- O vacancy with added F near the interface of amorphous Al2O3 on β-Ga2O3(-201), 1.1 Å into the amorphous Al2O3 from interface 1: HISS (remark: one site in one model; shallow levels aren't counted) stable charge across the gap of β-Ga2O3 1 e